Q: What does r2SCAN+rVV10 give for K3Sc3UTe8 (R-3m)?
A: The formation energy per atom is -1.37 eV/atom.

Task: estimate the DFT-r2SCAN result for V2FeGa (F-43m).
Answer: formation energy per atom -0.19 eV/atom